First-principles data

* LuInOSe2 [P4/nmm]: TM (remark: doubtful) hole conductivity effective mass (directional harmonic mean) 0.932 mₑ
* EuHCl (europium hydride chloride) [P4/nmm]: PET-OMat-S (machine-learned potential) volume per atom 18.8 Å³ per atom
* Cs2PtBi2 [Cmcm]: PET-OMat-S (machine-learned potential) ΔE_f -0.34 eV atom⁻¹
* GaAsAl4N2P4 [Cm]: PBEsol calculated minimum direct band gap 1.174 eV
* Ba4Si2N4Br2ICl [P1]: r2SCAN volume per atom 28.4 Å³ per atom
* BaCuMnS3 [P21/m]: r2SCAN density of states N(E) averaged over approximately E_F ± 0.4 eV 0.283 states/eV per atom, spin polarization near the Fermi level 89.52 %, largest on-site spin moment 3.750 μ_B
* Ir7Ga [Fm-3m]: r2SCAN volume per atom 14.3 Å³ per atom
* Zn8SeTe7 [Pmm2]: r2SCAN volume per atom 27.8 Å³ per atom
* Nb2Re2S7Te [Pm]: HSEsol calculated energy band gap 1.01 eV
* VFe8 [I4/mmm], +1.5% biaxial strain in the (001) plane, other dimensions held: MACE-MPA-0 (machine-learned potential) strain energy E_s 7.373 meV atom⁻¹, average in-plane normal stress (+ tensile, − compressive) 6.383 GPa
* Mn3Ge [P63/mmc]: HISS magnetic moment 2.65 μB/atom; vs measured: Mn3Ge (D0_22, I4/mmm): saturation moment per atom 0.23 μB (298 K, composition Mn3.4Ge)
* RuPd4CoSi3 [Amm2]: PBEsol θ_D from the mean sound velocity 299.6 K